- MgFe2CoC (space group P4/mmm, #123): r²SCAN EFG V_zz (Co) -4.27 ×10²¹ V/m², cobalt electric field gradient (EFG) asymmetry parameter 0.59, Co quadrupolar coupling magnitude 43.3 MHz, maximum cobalt nuclear quadrupole resonance (NQR) frequency 8.95 MHz, EFG V_zz (C) 0.55 ×10²¹ V/m², carbon electric field gradient (EFG) asymmetry parameter 0.41
- CaAsO3 (space group P-1, #2): r²SCAN second-order elastic constant C24 4.1 GPa, second-order elastic constant C25 -1.5 GPa, second-order elastic constant C26 5.0 GPa, second-order elastic constant C34 5.8 GPa, second-order elastic constant C35 11.5 GPa, second-order elastic constant C36 -0.7 GPa